{"compound": "methylated amorphous SiO2 (a model of SiOCH), with 2.8 Si-CH3 and 1.4 OH per nm²", "system": "H2 adsorbed on a full inhibitor layer of octylphosphonic acid (bound by OctPO3H2 + OH* → PC8H18O3* + H2O; 0.7 per nm²), 1.45 nm² cell, gas at 10 Pa", "method": "transition-state theory on rev-vdW-DF2//r²SCAN+rVV10", "remark": "r2SCAN+rVV10 missed its lab check on layers' densities and losses; one patch of a glass that a learned potential made; the slab may have a lower form", "log10 of the equilibrium fractional coverage of the molecular (non-dissociated) precursor state at 250 °C, ignoring its reactions": -7.5}
{"compound": "amorphous Si3N4 with 4.3 NH2 and 4.3 NH per nm²", "system": "tricarbonyl(trimethylenemethane)ruthenium adsorbed on a full inhibitor layer of dichlorodimethylsilane (bound by SiMe2Cl2 + H* → SiC2H6Cl* + HCl; 2.6 per nm²), less one molecule per cell,, 1.16 nm² cell, gas at 10 Pa", "method": "transition-state theory on ωB97M-V//r²SCAN+rVV10", "remark": "not checked against measurements; one patch of a glass that a learned potential made; the slab has a lower form; with estimated vibrations", "log10 of the equilibrium fractional coverage of the molecular (non-dissociated) precursor state at 250 °C, ignoring its reactions": -8.2}
{"compound": "clean (0001) facet of Ru", "system": "(benzene)(1,3-cyclohexadiene)ruthenium adsorbed on a full inhibitor layer of (dimethylamino)trimethylsilane (bound by SiMe3(NMe2) → SiC5H14N* + ½ H2; 1.9 per nm²), less one molecule per cell,, 1.57 nm² supercell, gas pressure 10 Pa", "method": "transition-state theory on rev-vdW-DF2//r²SCAN+rVV10", "remark": "not checked against measurements; with estimated vibrations", "log10 of the equilibrium fractional coverage of the molecular (non-dissociated) precursor state at 250 °C, ignoring its reactions": 0.0}
{"compound": "amorphous Al2O3 with 7.2 OH per nm², carrying the product of MoF6 → MoF5* + F* (with one of the surface's O pulled off it and onto the Mo in the product's settled form, so that the unit has no bond to the surface)", "system": "H2 adsorbed, 1.11 nm² supercell, gas pressure 10 Pa", "method": "transition-state theory on rev-vdW-DF2//r²SCAN+rVV10", "remark": "not checked against measurements; one patch of a glass that a learned potential made; the precursor's own reaction is doubtful; the slab has a lower form", "log10 of the equilibrium fractional coverage of the molecular (non-dissociated) precursor state at 250 °C, ignoring its reactions": -8.4}
{"compound": "clean (110) facet of W", "system": "HfI4 adsorbed on a full inhibitor layer of trimethoxy(propyl)silane (bound by Si(nPr)(OMe)3 → SiC5H13O2* + CH2O* + ½ H2; 2.0 per nm²), 1.48 nm² supercell, gas pressure 10 Pa", "method": "transition-state theory on optB88-vdW//r²SCAN+rVV10", "remark": "not checked against measurements; with estimated vibrations", "log10 of the equilibrium fractional coverage of the molecular (non-dissociated) precursor state at 250 °C, ignoring its reactions": -6.1}
{"compound": "bare TiN(100) surface", "system": "HfCl4 adsorbed on a full inhibitor layer of butanethiol (bound by BuSH → C4H9S* + ½ H2; 5.6 per nm²), 1.78 nm² supercell, gas pressure 10 Pa", "method": "transition-state theory on optB88-vdW//r²SCAN+rVV10", "remark": "not checked against measurements; the reference layer relaxed to a lower form; with estimated vibrations", "log10 of the equilibrium fractional coverage of the molecular (non-dissociated) precursor state at 250 °C, ignoring its reactions": -9.2}